Simulation summary

compound; space group; system; functional; remark; result
aqueous cleavage of the Si-Si bond of SiH(OH)-Si on an edge of a ten-atom silicon cage capped with H, as on a (100) face (a cluster model of silicon), by water (helped by H₃PO₄); -; 3 extra explicit H2O, [etchant] = 1 M, associative pathway; r²SCAN-D4/SMD//B3LYP-D4; "this method missed its lab check; the change with temperature is unreliable"; "log10 of the per-bond transition state theory rate in s⁻¹ at 80 °C in 1 M etchant -2.7; log10 of the per-bond transition state theory rate in s⁻¹ at 160 °C in 1 M etchant -1.9"
4H-SiC; P6₃mc, #186; defect pair of B at the Si position and Be at the Si position, 4H polytype, charge 0, spin 1/2, on the hexagonal site of Si and the hexagonal site of Si, about C1 symmetry, nucleus: Si with 4 C at 1.86 to 1.93 Å, 1.86 Å from the atom with the most spin; PBEsol on HSE06 geometries; the cell is far too small for this state; Voronoi atomic spin population ρ 0.003 electrons
InGaZnO₄; P2/m, #10; defect pair of a Ga-on-Zn antisite defect and interstitial O, cation-ordered cell, M = 0 μB at charge +1, M = 1 μB at charge 0, metastable structure in charge state +1; r²SCAN; "one charge is never the lowest (negative U); the pair isn't bound at some charges; one vibration describes it poorly; such barriers missed their lab check, and real ones can be far lower"; classical hole capture barrier at charge 0 from the configuration coordinate diagram 0.42 eV
Mg6 adsorbed on single-layer 1T-PtSe₂; -; lowest-lying isomer found, unreacted with the support; r²SCAN+rVV10; "this method missed its lab check; a larger cell may hold a lower, longer shape; rests on an intact structure that is metastable against reacting with the surface"; "Eb/n relative to isolated adatoms (positive = attractive) 0.27 eV; single-atom removal energy, referenced to an isolated adatom on the surface 0.41 eV; energy per metal atom referenced to the bulk phase of the metal 0.55 eV; Eb/n relative to isolated gas-phase atoms (positive = bound) 1.26 eV; E_4 + E_2 − EN (adsorbed clusters, N the total number of atoms) 0.78 eV; E_3 + E_3 − EN (adsorbed clusters, N the total number of atoms) 1.05 eV"